First-principles data

A Zn atom (bonded to 4 O; to 5 O without the defect; 3.47 Å from the defect) at an O vacancy (charge +2; the missing O was bonded to 2 Ga and 2 Zn; nearest metals Zn at 1.8 Å, Zn at 2.5 Å, Ga at 2.5 Å, Ga at 2.6 Å and Zn at 3.5 Å) in reduced-density amorphous InGaZnO4 (ρ = 5.24 g cm⁻³) was studied in LAK on r²SCAN geometries (remark: such values missed their lab check; a learned potential made the glass; includes a lasting rearrangement of the glass), where its ⁶⁷Zn NMR quadrupolar coupling parameter C_Q equals 10.6 MHz.